DFT results

ScGe3N5 [P21, #4]
functional: r²SCAN
magnetization M: 0.0 μB per atom

KPtTl [F-43m]
functional: r²SCAN
mass per unit volume: 7.74 g/cc
E_compound − E_competing phases: 259 meV/atom
E_coh per atom: 2.87 eV/atom
density of states at the Fermi energy: 0.59 per eV per atom

Sb2S3 [Cmc21, #36]
functional: r2SCAN+rVV10
computed direct gap E_g^dir: 1.41 eV
experiment: Sb2S3 (Pnma): smallest direct gap 1.72 eV (single crystal, optical absorption)

CdF2 [P42/mnm, #136]
functional: r²SCAN
relative energy of the fluorite structure: -47 meV/atom

Cr7Ge [R-3m, #166]
functional: r²SCAN
volume per atom: 13 Å^3/atom

Ti4C [R-3m, #166], spin polarization neglected
functional: r²SCAN
volume per atom: 15 Å^3/atom

GeSeS3 [P1, #1]
functional: r2SCAN+rVV10
magnetization M: 0.0 μB per atom

RhMnCuO4 [Imma, #74]
functional: HSE
computed direct gap E_g^dir: 0.83 eV

LaCa3As3 [R3c, #161]
functional: r2SCAN+rVV10
formation energy from the elements: -1.5 eV/atom

CdSrFr4Te4 [I222, #23], (211) surface
functional: r2SCAN+rVV10
surface formation energy: 0.3 J m⁻²

Hf2ZnCu5Cs4F24 [C2/m, #12]
functional: r2SCAN+U
mass per unit volume: 4.74 g/cc
E_compound − E_competing phases: 5 meV/atom

Tc2SBr2Cl4 [C2/m, #12]
functional: r2SCAN+rVV10
maximum local magnetic moment: 1.28 μB
saturation magnetic polarisation J_s: 0.00 T
abs((N_↑ − N_↓)/(N_↑ + N_↓)) at E_F: 0.00 %
lowest energy among non-FM spin configurations, referenced to FM: -124 meV per magnetic atom